Simulation summary

formula; space group; case; method; result; experimental value
BaAg2PtAu; I4mm, #107; -; MACE-MPA-0 (machine-learned potential); softest optical mode frequency at q = 0 (negative if unstable) 51.13 cm-1; -
CuAgSO4; I-4, #82; -; GGA-PBEsol; softest optical mode frequency at q = 0 (negative if unstable) 32.20 cm-1; -
Y3Zn2Ga; P-3m1, #164; -; GGA-PBEsol; "softest optical mode frequency at q = 0 (negative if unstable) 86.45 cm-1; phonon resistivity ρ_ph perpendicular to c at T = 300 K 48.45 μΩ-cm; phonon-induced electrical resistivity in the c direction at 300 K 52.76 μΩ-cm; electron-phonon coupling parameter 0.431; electronic mean free path ℓ at 300 K 3.546 nm"; -
Ag5In; P-62m, #189; -; MACE-MPA-0 (machine-learned potential); softest optical mode frequency at q = 0 (negative if unstable) 57.11 cm-1; -
Hf2Rh2AsP; P-4m2, #115; -; GGA-PBEsol; softest optical mode frequency at q = 0 (negative if unstable) 113.2 cm-1; -
SrNbNO2; P4mm, #99; +3% shear strain between [100] and [001]; r²SCAN; "softest optical mode frequency at q = 0 (negative if unstable) 138.3 cm-1; relative permittivity ε_r (electronic contribution, averaged over directions) 4.944; polarization-averaged long-wavelength refractive index 2.224"; -
SrCO3; Imm2, #44; -; GGA-PBEsol; "softest optical mode frequency at q = 0 (negative if unstable) 101.4 cm-1; relative permittivity ε_r (electronic contribution, averaged over directions) 2.761; polarization-averaged long-wavelength refractive index 1.662"; SrCO3 (aragonite type, Pnma): refractive index 1.62 (average over the principal directions)
Nb3V2Cr; Cmmm, #65; +3.6% biaxial strain in the (001) plane, other dimensions held; GGA-PBEsol; softest optical mode frequency at q = 0 (negative if unstable) 112.3 cm-1; -
TaIr; I41/amd, #141; -; HSE06; softest optical mode frequency at q = 0 (negative if unstable) 111.3 cm-1; -
Sr2CdO3; Imm2, #44; +1.6% biaxial strain in the (001) plane; SevenNet-l3i5 (machine-learned potential); softest optical mode frequency at q = 0 (negative if unstable) 87.04 cm-1; -
TiN; P-62m, #189; on the lattice of TiO; SevenNet-0 (machine-learned potential); softest optical mode frequency at q = 0 (negative if unstable) 99.84 cm-1; -
Sc2C; P-3m1, #164; +0.5% biaxial strain in the (0001) plane; PET-OMat-S (machine-learned potential); softest optical mode frequency at q = 0 (negative if unstable) 198.2 cm-1; -
HfMoTiN3; P-3m1; -; PET-OMAD-S (machine-learned potential); softest optical mode frequency at q = 0 (negative if unstable) 71.88 cm-1; -
MoTa2NbC4; Pmmm, #47; -; GGA-PBEsol; softest optical mode frequency at q = 0 (negative if unstable) 95.33 cm-1; -
V3Si2; P4/mbm, #127; -; PET-MAD-S 1.6 (machine-learned potential); softest optical mode frequency at q = 0 (negative if unstable) 137.0 cm-1; -
CoPS; Pmn21, #31; +2% uniaxial strain along [100]; HSE06; softest optical mode frequency at q = 0 (negative if unstable) 203.2 cm-1; -
GaAl4P2As3; I-4m2, #119; +0.75% uniaxial strain along [110]; r²SCAN; "softest optical mode frequency at q = 0 (negative if unstable) 78.59 cm-1; relative permittivity ε_r (electronic contribution, averaged over directions) 8.292; polarization-averaged long-wavelength refractive index 2.880"; -
AgInSe2O8; C2/m; -; GGA-PBEsol; softest optical mode frequency at q = 0 (negative if unstable) 36.82 cm-1; -
GaAl4PAs4; Imm2, #44; -; LDA; softest optical mode frequency at q = 0 (negative if unstable) 74.64 cm-1; -
CsRb2At3; P-3m1, #164; -; r²SCAN; "softest optical mode frequency at q = 0 (negative if unstable) 29.93 cm-1; relative permittivity ε_r (electronic contribution, averaged over directions) 2.891; polarization-averaged long-wavelength refractive index 1.700; optical birefringence (extraordinary minus ordinary) 0.003"; -
Nb2MoRu; Fm-3m, #225; -; vdW-DF-C09; softest optical mode frequency at q = 0 (negative if unstable) 192.8 cm-1; -
BaPbC4N4S4; C2, #5; -; HSE06; softest optical mode frequency at q = 0 (negative if unstable) 32.34 cm-1; -
CdSnSiO5; C2/c; at 16 GPa; HSE06; softest optical mode frequency at q = 0 (negative if unstable) 19.64 cm-1; -
Cd4HgS4Te; I-4m2, #119; -; Stillinger-Weber (force field); softest optical mode frequency at q = 0 (negative if unstable) 52.47 cm-1; -